compound; space group; case; method; remark; result
Ni2GaO4; I41/amd; zinc replacing gallium (ZnGa), 1 in 4; sX-LDA; -; "net μ_spin per cell 11 Bohr magnetons; largest local spin magnetic moment μ_spin 1.751 Bohr magnetons"
Sr3Cr2O8(100) slab; C2; 12.9 Å film; DFT (r2SCAN); -; surface energy γ 0.74 J/m²
BaPdIn; C2/m; -; DFT (PBEsol); without LO-TO splitting; highest Γ-point phonon frequency 180 cm-1
Ag2CuAlSe4; I-4; magnesium replacing copper (MgCu), 1 in 4; DFT (r2SCAN); -; substitution energy E_sub -2.49 eV